formula & space group & theory & magnetic moment per atom [Bohr magnetons per atom] \\
\hline
K2W3Mo3Se6 & P321, no. 150 & DFT-r2SCAN & 0.0 \\
BaS2O3 & P21/m & r²SCAN+rVV10 & 0.0 \\
CoMn2TaO6 & P1, no. 1 & DFT-r2SCAN & 0.0 \\
PtH & P63/mmc & DFT-r2SCAN & 0.0 \\
Na2ZrF6 & P-31m, no. 162 & DFT-PBE & 0.0 \\
CoBe4N & C2/m, no. 12 & DFT-r2SCAN & 0.0 \\
V2WRu9 & R3m, no. 160 & DFT-r2SCAN & 0.0 \\
Lu2Ni2In & Cmmm, no. 65 & DFT-r2SCAN & 0.0 \\
Li7N2Cl & P-3m1 & DFT-HSE06 & 0.0 \\
Li4Nb2O5 & Pmm2, no. 25 & DFT-r2SCAN & 0.0 \\
PdGeTeO6 & P-31c, no. 163 & DFT-r2SCAN & 0.0 \\
LiLuPb & P63/mmc & DFT-r2SCAN & 0.0 \\
Hf2MnIr & Cmcm, no. 63 & DFT-r2SCAN & 0.0 \\
La2CuAlO6 & R-3, no. 148 & DFT-HSE06 & 0.0 \\
Ir2Be2Si & I4/mmm, no. 139 & DFT-r2SCAN & 0.0 \\
Sr2NbMoO6 & P6_3/mmc, no. 194 & r²SCAN+rVV10 & 0.0 \\